Simulation summary

Formula  Case  Theory  Remark  Internuclear distance of the molybdenum-oxygen bond [Å]  min. Mo-Mo bond distance [Å]  Largest bond length d(Mo–Mo) [Å]  Mo–Cl(ads) bond length [Å]
Mo(110) with half a monolayer of O adsorbed at three-fold hollows in a (2×1) pattern  surface Mo atom (bonded to O and 10 Mo, and to Cl of the adsorbate; 1.1 Å below the adsorbate-free surface's top heavy atom; one of 4 alike) beside reacted WCl5 (split into Cl4W (on Mo and O) and Cl (on Mo)), coverage 0.89 per nm²  r²SCAN+rVV10  other products may be lower  2.05  2.60  3.23  2.61